Calculated properties

Zr5NO2 (space group C2/c), (110) surface, 9.8 Å film by MVS -> density of states within about 0.2 eV of the Fermi level 0.569 states/eV per atom
YbRu2Si2 (space group I4/mmm), (100) surface, 8.3 Å film by DFT (r2SCAN) (remark: doubtful) -> density of states within about 0.2 eV of the Fermi level 1.655 states/eV per atom
rhombohedral Ag6Au8Pt (0001) (space group #148), 11.6 Å film by DFT (PBEsol) -> density of states within about 0.2 eV of the Fermi level 0.340 states/eV per atom
tetragonal GaCo4Mn3 (100) (space group #139), 7.9 Å film by HSEsol -> density of states within about 0.2 eV of the Fermi level 0.234 states/eV per atom, spin polarisation near the Fermi level 22.04 %, largest spin moment on one atom 3.983 μB